1. Mg2CdZn3Te6 (space group P3m1), +0.8% biaxial strain in the (0001) plane: DFT-PBEsol calculated energy band gap 1.13 eV
2. tetragonal MgZn4S3Te2 (space group No. 119): DFT-HSE06 calculated energy band gap 2.29 eV
3. tetragonal W3MoRu2 (space group No. 123): HSE12s calculated energy band gap 0.00 eV
4. tetragonal Na2ZnSiTe4 (space group No. 82): evGW0@r2SCAN calculated energy band gap 2.92 eV